Relaxed structures from a DFT study of a CuInP2S6-type monolayer of AgAlP2Se6

They can include metastable forms, forms that only their symmetry keeps from distorting, and reference structures, such as a clean host or a free molecule. Many lattices were held, and may come from another functional.

A free-standing sheet (1 Ag, 1 Al, 2 P and 6 Se atoms), relaxed in r2SCAN+rVV10:
10
Lattice="5.4958 -3.173 0 5.4958 3.173 0 0 0 18" pbc="T T F"
Se 5.705 -1.058 7.304
Se 9.056 -0.875 7.303
Se 7.222 1.935 7.303
P 0 0 7.894
Ag 3.664 0 9.005
Al 7.328 0 9.003
P 0 -0.001 10.113
Se 7.222 -1.935 10.704
Se 9.056 0.875 10.704
Se 5.706 1.058 10.704

A free-standing sheet (1 Ag, 1 Al, 2 P and 6 Se atoms), relaxed in r2SCAN+rVV10 with the lattice free:
10
Lattice="5.4958 -3.173 0 5.4958 3.173 0 0 0 18" pbc="T T F"
Se 5.705 -1.059 7.3
Se 9.056 -0.876 7.3
Se 7.222 1.934 7.3
P 0 0 7.891
Ag 3.664 0 9
Al 7.328 0 9
P 0 0 10.109
Se 7.222 -1.934 10.7
Se 9.056 0.876 10.7
Se 5.705 1.059 10.7

A free-standing sheet (1 Ag, 1 Al, 2 P and 6 Se atoms), relaxed in r2SCAN:
10
Lattice="5.5195 -3.1867 0 5.5195 3.1867 0 0 0 18" pbc="T T F"
Se 5.734 -1.07 7.305
Se 9.099 -0.87 7.304
Se 7.243 1.943 7.303
P 0 0 7.893
Ag 3.68 0 9.005
Al 7.36 0 9.003
P 0 -0.001 10.113
Se 7.244 -1.943 10.703
Se 9.099 0.87 10.703
Se 5.736 1.071 10.703

A free-standing sheet (1 Ag, 1 Al, 2 P and 6 Se atoms), relaxed in r2SCAN with the lattice free:
10
Lattice="5.5195 -3.1867 0 5.5195 3.1867 0 0 0 18" pbc="T T F"
Se 5.736 -1.072 7.301
Se 9.099 -0.871 7.301
Se 7.243 1.942 7.301
P 0 0 7.89
Ag 3.68 0 9
Al 7.359 0 9
P 0 0 10.11
Se 7.243 -1.942 10.699
Se 9.099 0.871 10.699
Se 5.736 1.072 10.699

A free-standing sheet (1 Ag, 1 Al, 2 P and 6 Se atoms), relaxed in PBEsol:
10
Lattice="5.4551 -3.1495 0 5.4551 3.1495 0 0 0 18" pbc="T T F"
Se 5.656 -1.018 7.306
Se 8.964 -0.89 7.304
Se 7.199 1.911 7.305
P 0 0 7.891
Ag 3.638 -0.001 9.006
Al 7.273 0.001 9.003
P 5.455 3.149 10.115
Se 7.199 -1.91 10.702
Se 8.964 0.889 10.702
Se 5.657 1.018 10.701

A free-standing sheet (1 Ag, 1 Al, 2 P and 6 Se atoms), relaxed in PBEsol with the lattice free:
10
Lattice="5.4551 -3.1495 0 5.4551 3.1495 0 0 0 18" pbc="T T F"
Se 5.657 -1.019 7.301
Se 8.964 -0.891 7.301
Se 7.199 1.909 7.301
P 0 0 7.888
Ag 3.637 0 9
Al 7.273 0 9
P 0 0 10.112
Se 7.199 -1.909 10.699
Se 8.964 0.891 10.699
Se 5.657 1.019 10.699

A free-standing sheet (1 Ag, 1 Al, 2 P and 6 Se atoms), relaxed in LDA:
10
Lattice="5.4053 -3.1208 0 5.4053 3.1208 0 0 0 18" pbc="T T F"
Se 5.593 -0.995 7.318
Se 8.876 -0.898 7.317
Se 7.151 1.896 7.317
P 0 0 7.896
Ag 3.605 0 9.006
Al 7.207 0.001 9.003
P 5.405 3.12 10.11
Se 7.15 -1.895 10.689
Se 8.876 0.897 10.69
Se 5.595 0.996 10.689

A free-standing sheet (1 Ag, 1 Al, 2 P and 6 Se atoms), relaxed in LDA with the lattice free:
10
Lattice="5.4053 -3.1208 0 5.4053 3.1208 0 0 0 18" pbc="T T F"
Se 5.595 -0.996 7.314
Se 8.876 -0.898 7.314
Se 7.15 1.895 7.314
P 0 0 7.893
Ag 3.604 0 9
Al 7.207 0 9
P 0 0 10.107
Se 7.15 -1.895 10.686
Se 8.876 0.898 10.686
Se 5.595 0.996 10.686
